Simulation summary

low-density amorphous structure of InGaZnO<sub>4</sub> at 4.75 grams per cubic centimetre, Zn atom (bonded to 4 O; 3.99 Å from the defect) at an O vacancy (charge +2; the missing O was bonded to 2 In and 1 Ga; nearest metals In at 2.1 Å, In at 2.3 Å, Ga at 2.7 Å, Ga at 3.3 Å and Ga at 3.9 Å)
functional: HSE06 on r²SCAN geometries
remark: such values missed their lab check; a learned potential made the glass
quadrupole coupling C_Q of ⁶⁷Zn: 23.2 MHz